Calculated properties

- BeZnGe₂N₄ [I4̄], Be-on-Ge antisite defect, site 2b at 0 0 0.5, in equilibrium with the phases into which the crystal would decompose: r2SCAN with HSE06 band edges (remark: further charges may be stable) formation energy with Fermi level at valence band top (charge -1) 4.65 eV, formation energy with Fermi level at valence band top (charge -2) 6.29 eV
- As₂Te₂Se [R3̄m], Te vacancy, in the growth that favours it most: r2SCAN+rVV10 with HSE06 band edges (remark: further charges may be stable) formation energy with Fermi level at valence band top (charge +2) 0.12 eV, formation energy with Fermi level at valence band top (charge 0) 1.22 eV
- Mo₃Bi₁₀O₂₄ [C2], Pb incorporated on the Bi sublattice, site 4c at 0.24 0.48 0.81, in the growth that favours it most: r2SCAN with HSE06 band edges formation energy with Fermi level at valence band top (charge -1) 2.09 eV
- greenockite (cadmium sulphide), Cd vacancy, in the growth that favours it most: r2SCAN+rVV10 with HSE06 band edges formation energy with Fermi level at valence band top (charge -2) 4.50 eV
- NbO₅As [P4/n], As vacancy, in the growth that favours it most: r2SCAN with HSE06 band edges (remark: further charges may be stable) formation energy with Fermi level at valence band top (charge +3) 1.77 eV, formation energy with Fermi level at valence band top (charge +2) 2.74 eV, formation energy with Fermi level at valence band top (charge +1) 4.86 eV, formation energy with Fermi level at valence band top (charge 0) 6.95 eV, formation energy with Fermi level at valence band top (charge -1) 9.63 eV, formation energy with Fermi level at valence band top (charge -2) 12.47 eV
- SnGa₄O₇ [Pmn2₁], Ga-on-Sn antisite defect, in the growth that favours it most: r2SCAN with HSE06 band edges formation energy with Fermi level at valence band top (charge +1) -0.33 eV, formation energy with Fermi level at valence band top (charge 0) 1.79 eV, formation energy with Fermi level at valence band top (charge -1) 4.30 eV
- HfKS₂F [P2₁/m], F vacancy, in the growth that favours it most: r2SCAN with HSE06 band edges (remark: further charges may be stable) formation energy with Fermi level at valence band top (charge +1) -1.49 eV, formation energy with Fermi level at valence band top (charge 0) 1.18 eV
- Cu₃P₄S₃Br₃ [Pnma], Cl incorporated on the Br sublattice, site 8d at 0.2 0.05 0.84, in equilibrium with the phases into which the crystal would decompose: r2SCAN with HSE06 band edges formation energy with Fermi level at valence band top (charge 0) 0.26 eV
- KNaS [Pnma], K on Na's site, in the growth that favours it most: r2SCAN with HSE06 band edges formation energy with Fermi level at valence band top (charge 0) 0.34 eV
- Ga7AlP8 [F-43m], Ga vacancy, site 4a at 0 0 0, in the growth that favours it most: r2SCAN with HSE06 band edges (remark: further charges may be stable) formation energy with Fermi level at valence band top (charge 0) 3.76 eV, formation energy with Fermi level at valence band top (charge -1) 4.17 eV, formation energy with Fermi level at valence band top (charge -2) 5.26 eV, formation energy with Fermi level at valence band top (charge -3) 6.60 eV
- ordered Cd₀.₂₅Zn₀.₇₅Se [P4̄m2], Se-on-Cd antisite defect, in the growth that favours it most: r2SCAN+rVV10 with HSE06 band edges formation energy with Fermi level at valence band top (charge +2) 0.89 eV, formation energy with Fermi level at valence band top (charge +1) 0.92 eV, formation energy with Fermi level at valence band top (charge 0) 1.40 eV, formation energy with Fermi level at valence band top (charge -1) 3.02 eV, formation energy with Fermi level at valence band top (charge -2) 4.72 eV
- RuPS [P2₁/c], F incorporated on the S sublattice, in the growth that favours it most: r2SCAN with HSE06 band edges formation energy with Fermi level at valence band top (charge +1) 1.56 eV, formation energy with Fermi level at valence band top (charge 0) 2.17 eV, formation energy with Fermi level at valence band top (charge -1) 3.12 eV